Computed values

## In$_2$V$_2$Te$_5$ (space group Cmcm)
r²SCAN+rVV10 results
magnetic moment: 0.0 μ_B/atom

## KNaBa$_2$CrRu$_2$TaO$_{12}$ (space group Cmme)
r2SCAN results
remark: the magnetic order is undecided
magnetic moment: 0.1 μ_B/atom

## YNbO4 (space group I41/amd)
r2SCAN results
magnetic moment: 0.0 μ_B/atom

## CsTi$_3$Bi$_3$ (space group Immm)
r2SCAN results
remark: the magnetic order is undecided
magnetic moment: 0.6 μ_B/atom

## Sr$_2$Ca$_2$Cu$_2$Fe$_2$O$_9$ (space group P4/mmm)
r²SCAN+U results
magnetic moment: 0.0 μ_B/atom

## Cu3GaO3 (space group P1)
r2SCAN results
magnetic moment: 0.0 μ_B/atom

## PtSi$_3$ (space group R$\bar{3}$m)
r2SCAN results
magnetic moment: 0.0 μ_B/atom

## Sn3Se5 (space group P-3m1)
r²SCAN+rVV10 results
magnetic moment: 0.0 μ_B/atom

## bismuth vanadate (space group P4/nbm)
r2SCAN results
magnetic moment: 0.0 μ_B/atom

## Be$_7$Si$_2$O$_{11}$ (space group Pna2$_1$)
r2SCAN results
magnetic moment: 0.0 μ_B/atom

## RuRhInSb$_4$ (space group P$\bar{1}$)
r²SCAN+rVV10 results
magnetic moment: 0.0 μ_B/atom

## Pd$_3$Ge$_2$O$_5$ (space group Cmmm)
r2SCAN results
magnetic moment: 0.0 μ_B/atom

## MgGeBi2 (space group P4/nmm)
r²SCAN+rVV10 results
magnetic moment: 0.0 μ_B/atom

## Mg$_5$O$_3$Se$_2$ (space group P$\bar{4}$2m)
r²SCAN+rVV10 results
magnetic moment: 0.0 μ_B/atom

## Pb3Ni3O11 (space group Pn-3)
r2SCAN results
magnetic moment: 0.0 μ_B/atom

## Mn2FeCo (space group P4mm)
r2SCAN results
magnetic moment: 0.0 μ_B/atom

## VCr$_2$CoAs$_3$ (space group C2/m)
r²SCAN+rVV10 results
remark: the magnetic order is undecided
magnetic moment: 0.0 μ_B/atom

## SmYMn$_2$AlGe$_2$Si (space group Amm2)
r2SCAN results
remark: 4f moments left out
magnetic moment: 0.0 μ_B/atom

## NaAuHfO$_3$ (space group Imma)
r2SCAN results
magnetic moment: 0.0 μ_B/atom

## SbSe$_3$ (space group I4/mmm)
r²SCAN+rVV10 results
magnetic moment: 0.0 μ_B/atom

## PdGeO$_4$ (space group Cmmm)
r2SCAN results
magnetic moment: 0.0 μ_B/atom

## Cu$_2$MoO$_3$ (space group P2$_1$)
r2SCAN results
magnetic moment: 0.0 μ_B/atom

## Ga$_3$VO$_6$ (space group Cm)
r²SCAN+U results
magnetic moment: 0.0 μ_B/atom

## NiCu$_3$ (space group Cmmm)
r2SCAN results
remark: the magnetic order is undecided
magnetic moment: 0.1 μ_B/atom